r²SCAN+rVV10 predicts that C9H13ClNO2P (P-1, No. 2) has a NN C–H separation of 1.08 Å, a shortest C–C bond length of 1.38 Å, a NN C–O separation of 1.40 Å, a NN C–N separation of 1.46 Å, a NN P–O separation of 1.47 Å and a NN P–Cl separation of 2.06 Å.